{"formula": "[Sn(C3H2O4)(OH)3(H2O)]⁻(aq)", "case": "distorted octahedral, singlet, ligand bound by 2 carboxyl O; ligand, in any protonation state: malonate", "xc": "ωB97M-V/SMD//B3LYP-D4 with no outer waters", "IAO-derived charge on the tin atom [e]": 1.95, "intrinsic atomic orbital charge on the malonate ligand [e]": -1.39, "IAO group charge averaged over the hydroxide ligands [e]": -0.58, "net IAO charge on the coordinated water molecule [e]": 0.17, "max q_IAO(H) [e]": 0.438}